{"formula": "MgO", "sg": "Fm-3m", "case": "Pd on Mg's site, net spin 1 μB at charge +1 and 2 μB at charge 0", "xc": "HISS", "remark": "this method missed its lab check", "(1+/0) CTL above the VBM [eV]": 2.61, "(1+/0) CTL below the CBM [eV]": 5.20}
{"formula": "magnesium zinc selenide MgZn7Se8", "sg": "F-43m", "case": "Ge-on-Mg substitution (Ge_{Mg}), an ordered alloy", "xc": "HSE", "remark": "the host's gap may be too narrow", "(2+/1+) CTL above the VBM [eV]": 1.25, "(2+/1+) CTL below the CBM [eV]": 1.25, "(1+/0) CTL above the VBM [eV]": 1.52, "(1+/0) CTL below the CBM [eV]": 0.98}